First-principles data

## Mo(110) (clean surface), reaction [C6H5N]H* + Si(NCO)4 → [C6H5N]Si(NCO)3* + HNCO at a full inhibitor layer of aniline (bound by aniline → C6H6N* + ½ H2; 2.6 per nm²), supercell area 1.54 nm², p_gas = 10 Pa
transition-state theory on rev-vdW-DF2//r2SCAN+rVV10 results
remark: not checked against measurements; a higher saddle may lie on the way; no saddle was found; the products lie above the transition state; with estimated vibrations
log10 of the reaction probability per impingement at T = 250 °C: -13.8

## Si(100)-(2×1):NH2,H (one pair per dimer, NH2 confined to one side of the dimer row), MoO2Cl2 adsorbed on a full inhibitor layer of butanethiol (bound by BuSH + NH2* → C4H9S* + NH3; 3.4 per nm²), less one molecule per cell,, slab cell with a surface area of 1.18 nm²
transition-state theory on optB88-vdW//r2SCAN+rVV10 results
remark: not checked against measurements; with estimated vibrations
Arrhenius desorption activation energy of the intact molecule at 400 °C: 1.21 eV
log10 k_des (k_des in s⁻¹) for desorption of the intact molecule at 250 °C: 4.5
log10 k_des (k_des in s⁻¹) for desorption of the intact molecule at 400 °C: 7.1
log10 k_des (k_des in s⁻¹) for desorption of the intact molecule at 550 °C: 8.7

## bare TiN(100), MoO2Cl2 adsorbed on a full inhibitor layer of isopropanol (bound by iPrOH → C3H7O* + ½ H2; 5.0 per nm²), 1.78 nm² cell
transition-state theory on r2SCAN+rVV10 results
remark: not checked against measurements; its electronic state is in doubt; the adsorbed precursor is ionized, so this holds only at about one per cell; with estimated vibrations
Arrhenius desorption activation energy of the intact molecule at 400 °C: 0.78 eV
log10 of the desorption prefactor of the molecularly adsorbed species in s⁻¹ at 400 °C: 16.4
log10 k_des (k_des in s⁻¹) for desorption of the intact molecule at 250 °C: 8.8
log10 k_des (k_des in s⁻¹) for desorption of the intact molecule at 400 °C: 10.6
log10 k_des (k_des in s⁻¹) for desorption of the intact molecule at 550 °C: 11.6

## Ru(0001) (clean surface), tricarbonyl(trimethylenemethane)ruthenium adsorbed on a full inhibitor layer of octylphosphonic acid (bound by OctPO3H2 → PC8H18O3* + ½ H2; 5.7 per nm²), less one molecule per cell,, supercell area 1.57 nm², p_gas = 10 Pa
transition-state theory on rev-vdW-DF2//r2SCAN+rVV10 results
remark: not checked against measurements; the reference layer relaxed to a lower form; with estimated vibrations
log10 of the equilibrium fractional coverage by the intact molecule at 250 °C, ignoring reactions: -9.2

## β-Si3N4(0001) with 6.0 Si-H/nm² and 6.0 NH/nm², reaction Si-H* + Hf(NMe2)4 → Si-NMe2* + HfH(NMe2)3 (Hf(NMe2)4 = tetrakis(dimethylamido)hafnium), supercell area 1.50 nm², p_gas = 10 Pa
transition-state theory on rev-vdW-DF2//r2SCAN+rVV10 results
remark: this method missed its lab check on sticking probabilities; with estimated vibrations
log10 of the first-order rate constant for reaction of the adsorbed species, in s⁻¹, at 250 °C: -2.6

## OH-terminated amorphous HfO2 (6.7 OH nm⁻²), reaction O-H* + HfCpCl3 → O-HfCl3* + CpH (HfCpCl3 = trichloro(cyclopentadienyl)hafnium) at a full inhibitor layer of aniline (bound by aniline + OH* → C6H6N* + H2O; 4.2 per nm²), less one molecule per cell,, supercell area 1.19 nm², p_gas = 10 Pa
transition-state theory on ωB97M-V//r2SCAN+rVV10 results
remark: not checked against measurements; one patch of a glass that a learned potential made; with estimated vibrations
log10 of the first-order rate constant for reaction of the adsorbed species, in s⁻¹, at 250 °C: -1.5

## Si0.5Ge0.5(100) surface with each dimer's Si bearing OH and its Ge bearing H, on alternate sides of the dimer row, reaction O-H* + Hf(NMe2)4 → O-Hf(NMe2)3* + HNMe2 (Hf(NMe2)4 = tetrakis(dimethylamido)hafnium) at a full inhibitor layer of (dimethylamino)trimethylsilane (bound by SiMe3(NMe2) + H* → SiC3H9* + C2H7N; 3.3 per nm²), less one molecule per cell,, slab cell with a surface area of 1.22 nm²
rev-vdW-DF2//r2SCAN+rVV10 results
remark: not checked against measurements; one random arrangement of the alloy
reaction energy from the separated reactants to the adsorbed products: -0.85 eV
energy of the separated products relative to the separated reactants: -1.11 eV

## dehydrated a-SiO2 (1.4 free OH nm⁻², strained and exposed Si), reaction Ru(EtCp)2 → RuC14H17* + H* (Ru(EtCp)2 = bis(ethylcyclopentadienyl)ruthenium) at a full inhibitor layer of aniline (bound by aniline → C6H6N* + H*; 1.4 per nm²), slab cell with a surface area of 1.45 nm²
r2SCAN+rVV10 results
remark: one patch of a glass that a learned potential made; the slab has a lower form
H–O distance of the forming or breaking bond in the activated complex: 1.36 Å
C–Si distance of the forming or breaking bond in the activated complex: 1.95 Å
O–Si distance of the forming or breaking bond in the activated complex: 1.82 Å
C–H distance of the forming or breaking bond in the activated complex: 2.02 Å

## Cu(111) (clean surface), dicarbonyl(cyclopentadienyl)cobalt adsorbed on a full inhibitor layer of acetylacetone (enol) (bound by Hacac → C5H7O2* + ½ H2; 2.7 per nm²), supercell area 1.48 nm², p_gas = 10 Pa
transition-state theory on rev-vdW-DF2//r2SCAN+rVV10 results
remark: not checked against measurements; the inhibitors move aside, over an unknown barrier; with estimated vibrations
log10 of the equilibrium fractional coverage by the intact molecule at 250 °C, ignoring reactions: -10.5

## disordered RuO2/Ru(0001) with 3.8 OH nm⁻², a stand-in for ruthenium's native oxide, reaction O-H* + Mo(NMe2)4 → O-Mo(NMe2)3* + HNMe2 (Mo(NMe2)4 = tetrakis(dimethylamido)molybdenum), slab cell with a surface area of 1.57 nm²
RPBE//r2SCAN+rVV10 results
remark: r2SCAN+rVV10 missed its lab check on barriers; a lower path may exist; its electronic state is in doubt; one patch of a glass that a learned potential made
ETS relative to the separated reactants: -0.52 eV

## W(110) (clean surface), MoF6 adsorbed on a full inhibitor layer of ethanol (bound by EtOH → C2H5O* + ½ H2; 6.7 per nm²), less one molecule per cell,, slab cell with a surface area of 1.48 nm²
optB88-vdW//r2SCAN+rVV10 results
remark: not checked against measurements; the adsorbed precursor is ionized, so this holds only at about one per cell; the reference layer relaxed to a lower form
non-dissociative adsorption energy (negative if bound): -1.81 eV

## amorphous Al2O3 with 7.2 F per nm², bis(ethylcyclopentadienyl)ruthenium adsorbed, 1.11 nm² cell
r2SCAN+rVV10 results
remark: one patch of a glass that a learned potential made; the slab has a lower form
d(C_ads–Al_surf), shortest: 2.38 Å
Bader charge of the adsorbate: 0.06 e